According to PET-OMat-S (machine-learned potential), orthorhombic La$_2$Cu$_2$Zn intermetallic [Immm] has an average volume per atom of 22.0 A^3/atom.

At the WC level, monoclinic MgGa$_2$Te$_2$Se$_2$ [C2] shows a harmonic average of the effective mass of holes over crystal directions of 0.253 m₀ and an energy relative to the composition-weighted average of MgGa$_2$Te$_4$ and MgGa$_2$Se$_4$ in their I$\bar{4}$ forms of 8.995 meV/atom.